First-principles data

When an unsupported ultrathin film of rutile-phase SnO2 (P42/mnm) consisting of 4 cation planes parallel to (110) (unpassivated) is calculated with one-shot HSE06 on r²SCAN+rVV10 orbitals and geometries (remark: not checked against measurements), the surface energy per unit area (mean of both faces) is 1.2 J m⁻² and the ΔE vs. bulk rutile (P42/mnm) is 407.6 meV per cation.
When a slab model of the monoclinic Hf0.5Zr0.5O2 (111) surface (P21/c, free-standing, 2 cation layers) (alternately stacked Hf and Zr planes, 2 F replacing one O at a coverage of 4 substitution(s) per 49 Å² cell on each face) is calculated with r²SCAN+rVV10 (remark: not checked against measurements; it may have no barrier to the lower form; only metastable), the surface energy per unit area (mean of both faces, relative to the crystal and free HF and H2O at 0 K) is -0.8 J m⁻², the formation energy relative to bulk monoclinic P21/c and gas-phase HF and H2O at 0 K is -587.0 meV per cation, the ΔE per O → 2 F exchange vs. the bare slab (HF in, H2O out, negative if favorable) is -1.808 eV, the ΔE above the lowest-energy configuration found for the same film is 13 meV per cation, the absolute value of the vacuum-level discontinuity across the film is 0.03 eV and the ΔIP vs. bare film (bulk VBM reference, mean of both surfaces) is 2.82 eV.
We ran r²SCAN on r²SCAN+rVV10 geometries on a free-standing (010) film of 6 cation layers cut from monoclinic (P21/c) ZrO2 (with 1 H2O taken up on each face per 27 Å² cell) (remark: the same calculation in r2SCAN+rVV10 missed its lab check) and found that its surface energy per unit area (mean of both faces, relative to the crystal and free H2O at 0 K) is 0.6 J m⁻² and its adsorption energy per H2O relative to the bare film (negative if favorable) is -1.281 eV.
We ran one-shot HSE06 on r²SCAN+rVV10 orbitals and geometries on a free-standing (110) film of 6 cation layers cut from tetragonal (P42/nmc) HfO2 (indexed on a 3.6 × 3.6 × 5.2 Å cell, at +3% biaxial strain, bare, held to its symmetry) (remark: not checked against measurements; keeps its phase only while its symmetry is held) and found that its surface energy per unit area (mean of both faces, relative to the equally strained crystal) is 2.1 J m⁻² and its relative energy (unstrained monoclinic P21/c bulk taken as zero) is 819.8 meV per cation.